Simulation summary

YFe2CoC (P4/mmm) by PBEsol -> net spin moment 0.36 μB/atom
Al2PAs (P-4m2) by PBEsol -> computed largest energy gap near the Fermi level 1.320 eV, computed gap between the highest occupied and lowest unoccupied levels 1.320 eV
Ta4AlGe (100) surface (I422), d_slab = 12.5 Å by SOGGA (remark: doubtful: it includes the strain energy of another functional's geometry) -> surface energy per unit area 2.95 J/m^2
Sr2PdGa10 (101) surface (I4/mmm), d_slab = 12.9 Å by HSE06 (remark: doubtful: it includes the strain energy of another functional's geometry) -> surface energy per unit area 0.85 J/m^2
MgTiIrGa (F-43m), (110) surface, 6.6 Å film by MACE-MPA-0+D3(BJ) (machine-learned potential) -> surface energy per unit area 2.04 J/m^2
MnRu2Sn (Fm-3m), (110) surface, 8.7 Å film by r2SCAN (remark: not the ground state) -> net spin moment 0.78 μB/atom
Hf4C2AsS (P-6m2) by SevenNet-l3i5 (machine-learned potential) -> atomic volume 15.5 Å3/atom
Sb6S4Te5 (Cm), sheet, 1 layer by PET-MAD-S 1.6+D3(BJ) (machine-learned potential) -> E_form -0.13 eV per atom
Ga7AlAs8 (Fmm2), Ti substituting for Ga (site 1 of 3), 1 in 21 by PBEsol -> total spin magnetic moment of the cell 0.998 μB, maximum atom-resolved spin moment 0.676 μB
Zr8N3O2 (110) surface (C2/m), d_slab = 11.0 Å by HSE06 -> work function φ 2.97 eV
Zr3S5Te (P31m), free-standing 2D crystal, layer count 3 by HISS -> electron affinity 5.05 eV
PbTe2 (001) surface (Pa-3), d_slab = 15.3 Å by LDA (remark: doubtful: it includes the strain energy of another functional's geometry) -> surface energy per unit area 0.24 J/m^2
La2NiAl4Ge2 (I4/mmm), (100) surface, 6.3 Å film by HSE06 -> work function φ 3.61 eV
Y2RhGa3 (P63/mmc) by vdW-DF-C09 (remark: doubtful: it includes the strain energy of another functional's geometry) -> E_form -0.78 eV per atom
Cs3K2AuAs2 (R-3m) by PBEsol -> E_form -0.42 eV per atom
Ba2Zn3In4Sn (P-4m2), Zn_In^{0} center (site 2 of 3), 30-atom supercell, elemental reference states by optB88-vdW (remark: doubtful: it includes the strain energy of another functional's geometry) -> ΔEf 0.43 eV